Compound & Symmetry & Case & Functional & Remark & Result \\
\hline
TaNi$_{2}$Si$_{3}$ & P$\bar{4}$m2, #115 & - & r²SCAN+rVV10 & - & average volume per atom 14 Å^3/atom \\
Zr$_{4}$C$_{3}$P & Pm$\bar{3}$m, #221 & - & GGA-PBEsol & - & bulk modulus 204 GPa \\
BaCuGaGe2 & I-4m2 & on the lattice of BaAgGaGe2 & HSE06 & - & calculated energy gap 0.0 eV \\
Y$_{3}$Sc$_{2}$GaN$_{6}$ & P3m1, #156 & in the Y$_{3}$Sc$_{2}$InN$_{6}$ lattice & LDA & - & calculated direct gap E$_{g}$,dir 0.880 eV \\
BaSc$_{2}$Zn$_{2}$ & Cmmm, #65 & - & HSE12s & - & DOS near E$_{F}$ (about ±0.2 eV) 1.034 states/eV per atom \\
Ta8MnMo & P-1 & at 2.5 GPa & rev-vdW-DF2 & - & DOS near E$_{F}$ (about ±0.2 eV) 0.898 states/eV per atom \\
MnZn$_{3}$Te$_{4}$ & P$\bar{4}$2m, #111 & +0.8% isotropic strain within the (110) plane & revM11 & - & calculated energy gap 6.4 eV \\
La$_{3}$Y$_{3}$Bi$_{3}$Te$_{2}$Se & Cm, #8 & - & r²SCAN & - & minimum first-shell coordination distance d$_{min}$ of Te 3.136 Å; maximum distance from Te to its first-shell neighbors 3.265 Å \\
VWS3Se & P3m1 & - & PBEsol+DMFT & - & maximum dynamically screened moment of a d shell in the paramagnetic state 0.503 μ_B; maximum short-time (τ = 0) d-shell moment 1.834 μ_B; quasiparticle mass enhancement 1.465 \\
Ba$_{4}$SeS$_{2}$Te & Pmmm, #47 & - & PET-MAD-S 1.6 (machine-learned potential) & - & formation energy from the elements -2.3 eV atom⁻¹ \\
Ba$_{3}$Ca & P$\bar{6}$m2, #187 & - & SevenNet-0 (machine-learned potential) & - & average volume per atom 59 Å^3/atom \\
Cu$_{2}$ZnGeTe$_{4}$ & I$\bar{4}$, #82 & uniaxially strained by -1% along [100] & HISS+SOC & - & average volume per atom 27 Å^3/atom \\
BP & P$\bar{6}$m2, #187 & uniaxially strained by -3% along [1$\bar{1}$00] & LDA & - & lowest zone-centre optic mode frequency (negative when imaginary) 40.14 cm-1 \\
SnTe & Pnma & - & LDA & without LO-TO splitting & highest-frequency Γ mode without LO–TO splitting 135 cm-1 \\
SrMgZn$_{2}$F$_{8}$ & Cmmm, #65 & +2.4% isotropic strain within the (001) plane & GGA-PBEsol & without LO-TO splitting & highest-frequency Γ mode without LO–TO splitting 467 cm-1 \\
Y$_{4}$Se$_{3}$STe$_{2}$ & C2, #5 & - & r²SCAN+SOC & - & average volume per atom 32 Å^3/atom \\